## low-density amorphous SiO₂ network, one HF molecule, one amorphous cell, at its Si13O13 ring bottleneck, nearest atom 2.92 Å from the center in the gas-free matrix, minimum penetrant–matrix distance H–O 2.60 Å
rev-vdW-DF2 on r2SCAN+rVV10 geometries results
remark: not checked against measurements; the glass is a bond-switching model; a lower path may be missing
barrier to permeation (highest point of the easiest path through the glass, relative to the free gas): -0.19 eV
barrier to diffusion (highest point of the easiest path through the glass, relative to the lowest site): 0.25 eV

## reaction [TiF₅(H₂O)]²⁻ + F⁻ ⇌ [TiF₆]³⁻ + H₂O in aqueous solution
LC-ωPBE-D3(BJ)/SMD//B3LYP-D4 with no outer waters results
remark: the same calculation in ωB97M-V/SMD missed its lab check; the method's mean absolute error on like measurements is 8.8 log units
log10 of the binding constant at 25 °C: 5.7

## gaseous GeEt3Cl⁺, doublet, cation of: chlorotriethylgermane
ωB97X-D3(BJ) results
largest C-Ge-Cl angle: 112 degrees

## isolated neutral O–Zr atom pair, most stable electronic state found, plus sign indicates excess positive charge on the Zr side
scalar-relativistic r2SCAN results
dipole moment (0.45 Å apart): 1.06 D
dipole moment (0.5 Å apart): 0.97 D
dipole moment (0.6 Å apart): 1.40 D
dipole moment (0.7 Å apart): 0.64 D
dipole moment (0.8 Å apart): -0.10 D
dipole moment (0.9 Å apart): -3.95 D

## reaction of Al(CH₃CH(CH₂)CH₃)2* with TaBr₅* to form Al(CH₃CH(CH₂)CH₃)2Br* and TaBr₄* on Al-terminated Al₃Ta(110)
harmonic transition-state theory on rev-vdW-DF2 results
remark: this method missed its lab check on barriers; a lower minimum lies just before the saddle
log10 of the forward rate constant in s⁻¹ (200 °C, per site at unit coverages): 12.6
log10 of the forward rate constant in s⁻¹ (300 °C, per site at unit coverages): 12.5
log10 of the forward rate constant in s⁻¹ (400 °C, per site at unit coverages): 12.4

## one Mo atom on free-standing monolayer 1H-MoTe2 with one Mo vacancy
rev-vdW-DF2 on r2SCAN+rVV10 geometries results
remark: not checked against measurements; leaving the opening costs more
barrier to pass through the sheet from its deepest site: 7.39 eV

## gas-phase protolysis Cu(Me-amd) + CH3OH → Cu(CH3O) + HMe-amd, HMe-amd: N,N'-dimethylacetamidine, Me-amd: N,N'-dimethylacetamidinate
collision-limit rate theory on PW6B95-D3(BJ)//ωB97X-D3(BJ) results
remark: the same calculation in ωB97M-V missed its lab check on rates; no saddle was found, and the real rate may be far lower; the pair may be trapped as a complex
log10 of an upper bound on the rate constant in cm³ molecule⁻¹ s⁻¹ (100 °C, high-pressure limit): -16.5
log10 of an upper bound on the rate constant in cm³ molecule⁻¹ s⁻¹ (200 °C, high-pressure limit): -14.8
log10 of an upper bound on the rate constant in cm³ molecule⁻¹ s⁻¹ (300 °C, high-pressure limit): -13.6
log10 of an upper bound on the rate constant in cm³ molecule⁻¹ s⁻¹ (400 °C, high-pressure limit): -12.8

## isolated neutral As–Ru atom pair, energetically most favorable electronic state identified
scalar-relativistic r2SCAN results
energy of the next electron configuration found above the lowest (1 Å apart): 0.16 eV
energy of the next electron configuration found above the lowest (1.1 Å apart): 0.17 eV
energy of the next electron configuration found above the lowest (1.2 Å apart): 0.67 eV
energy of the next electron configuration found above the lowest (1.5 Å apart): 0.55 eV
energy of the next electron configuration found above the lowest (1.6 Å apart): 0.23 eV
energy of the next electron configuration found above the lowest (1.8 Å apart): 0.12 eV

## amorphous InGaZnO₄ with a low mass density of 5.53 g cm⁻³, O atom (bonded to 1 In, 1 Ga and 2 Zn; to 1 In, 1 Ga and 1 Zn without the defect; 3.50 Å from the defect) at interstitial H (charge +1; as a hydroxyl; nearest metals Zn at 2.5 Å, In at 2.6 Å, Zn at 2.6 Å, Ga at 2.7 Å and Zn at 2.9 Å)
r2SCAN results
remark: not checked against measurements; a learned potential made the glass; the structure isn't a minimum in HSE06; includes a lasting rearrangement of the glass; without the cell's charged background, about 0.2 eV higher per unit of positive charge; with the core hole its sign may differ
initial-state O 1s binding-energy shift (relative to its element's mean in the defect-free film): -0.50 eV
initial-state O 1s binding-energy shift (relative to the same atom without the defect): 0.12 eV

## CH₃ on OH/H-terminated Si(100)-(2×1), one of each per dimer, with the OH groups all on one side of the dimer row, coverage 0.85 per nm², reacted: CH4 (with H from the surface, unbound)
RPBE-D3//r2SCAN+rVV10 results
remark: not checked against measurements; other products may be lower
reactive adsorption energy from the gas (negative if exothermic): -1.49 eV

## wurtzite GaN (No. 186), iron atom occupying a gallium lattice site (Fe_Ga), charge 0, spin 5/2, about C3v symmetry, nucleus: Fe with 4 N at 1.96 to 1.97 Å, part of the defect and with the most spin
PBEsol on HSE06 geometries results
remark: transition-metal guests' couplings missed their lab check; the orbital term is left out, and may be large
isotropic ⁵⁷Fe hyperfine coupling a: -11.4 MHz
axial ⁵⁷Fe hyperfine coupling b (A∥ = a + 2b): 0.06 MHz

## gas-phase dissociative ionization e⁻ + Ir(allyl)(CO) → Ir(allyl) + CO⁺ + 2 e⁻
CCSD(T)//ωB97X-D3(BJ) results
remark: not checked against measurements
thermochemical threshold energy at 0 K: 16.45 eV